Computed values

Within r2SCAN+U, a (10-17)-oriented rhombohedral MnHfO3 surface (space group R-3) (O-terminated, with Mn, O and HfO beneath) is found to have a filled surface states above valence top of 0.15 eV, an empty surface states below conduction bottom of 0.46 eV and a tensile surface stress averaged over directions of 0.6 N/m.